DFT results

formula & symmetry & method & net magnetization [Bohr magnetons per atom] & lab value \\
\hline
Na$_{2}$PbPuCl$_{8}$ & #10 & r2SCAN+U & 0.33 & - \\
Tl2Pd2US4 & C2/m & r2SCAN & 0.00 & - \\
La$_{5}$Ge$_{3}$Se & #193 & r2SCAN & 0.11 & - \\
Ra$_{2}$CuHgO$_{4}$ & #123 & r2SCAN+U & 0.00 & - \\
ScCr$_{2}$VO$_{6}$ & #146 & r2SCAN+U & 0.20 & - \\
Mn3GeN & I4/mcm & r2SCAN & 0.65 & saturation moment per atom = 0.158 μB (T4 tetragonal, approximate, extrapolated to 0 K and infinite field) \\
V$_{4}$Ru$_{5}$Pd & #123 & r2SCAN & 0.10 & - \\
Cu$_{4}$FeGe$_{2}$S$_{7}$ & #5 & r2SCAN & 0.00 & - \\
Sc2Zn3Al & Fmmm & r2SCAN & 0.10 & - \\
Ni$_{5}$PdGa$_{2}$ & #55 & r2SCAN & 0.23 & - \\
CrRh$_{4}$CuAl$_{2}$ & #123 & r2SCAN & 0.00 & - \\
Rb$_{2}$MnHCl$_{6}$ & #139 & r2SCAN+U+rVV10 & 0.00 & - \\